Calculated properties

Crystal  Space group  Functional  Result
CaV2O4  No. 88  harmonic phonons (r2SCAN+U, with PBEsol+U's Born charges)  lowest optical phonon at Γ (negative if imaginary) by r2SCAN+U 148 cm⁻¹; highest phonon at Γ without the LO shift by r2SCAN+U 661 cm⁻¹; lowest phonon among the waves that double the cell (negative if imaginary) by r2SCAN+U 56 cm⁻¹; most imaginary phonon (negative, or 0 if there is none) by r2SCAN+U 0 cm⁻¹; top of the phonon spectrum by r2SCAN+U 665 cm⁻¹; mean phonon frequency by r2SCAN+U 362 cm⁻¹
NdCu3Al4O12  No. 204  r2SCAN+U, harmonic  lowest optical phonon at Γ (negative if imaginary) by r2SCAN+U 157 cm⁻¹; highest phonon at Γ without the LO shift by r2SCAN+U 676 cm⁻¹; lowest phonon among the waves that double the cell (negative if imaginary) by r2SCAN+U 119 cm⁻¹; most imaginary phonon (negative, or 0 if there is none) by r2SCAN+U 0 cm⁻¹; top of the phonon spectrum by r2SCAN+U 719 cm⁻¹; mean phonon frequency by r2SCAN+U 433 cm⁻¹
Ca2FeMo3O12  C2/c  harmonic phonons (r2SCAN+U, with PBEsol+U's Born charges)  lowest optical phonon at Γ (negative if imaginary) by r2SCAN+U 77 cm⁻¹; mean phonon frequency by r2SCAN+U 373 cm⁻¹; zero-point energy by r2SCAN+U 69.3 meV per atom; top of the phonon spectrum by r2SCAN+U 914 cm⁻¹; mean force constant of Fe by r2SCAN+U 72 N/m; mean frequency of Fe's vibrations by r2SCAN+U 132 cm⁻¹